- MnSTe (Pca21), (100) surface, 5.9 Å film: PBEsol surface energy per unit area 0.50 J m-2
- monoclinic ordered Ge1.5Si1.5N4 (C2), O_N defect (site 1 of 4), 12.5% O: LDA (remark: doubtful) theoretical largest Eg near the Fermi energy 0.741 eV
- rhombohedral GaAl5N6 (R3), Si_Al defect (site 3 of 3), 1 in 20: LDA (remark: doubtful: it includes the strain energy of another functional's geometry) substitution energy E_sub 2.98 eV
- YSc2InN4 (I4/mmm), (100) surface, 7.0 Å film: r²SCAN EA 2.39 eV